{"formula": "B at the Σ9 (221)[11̄0] symmetric tilt boundary in face-centred cubic Rh", "case": "interstitial segregant, 2.31 atoms/nm² of boundary", "xc": "LAK + Landauer transport", "remark": "the same calculation in r2SCAN missed its lab check on pure metals' clean boundaries; may not be converged", "increase in resistance-area product over the clean boundary [fΩ m²]": 0.033, "area-normalized resistance [fΩ m²]": 0.430, "⟨R⟩, average electron reflection probability [%]": 49.4, "specific Landauer conductance (per unit area) [×10¹⁵ S/m²]": 1.150}